Calculations on copper (+1% uniaxial strain along [001]) with GFN1-xTB (tight binding) yield a strain energy of 0.110 meV atom⁻¹ and a tension-positive uniaxial stress of 0.302 GPa.
With PET-MAD-S 1.6 (machine-learned potential), we obtain for Al5Rh in I4/mcm, No. 140 a V/N of 16 Å³ per atom.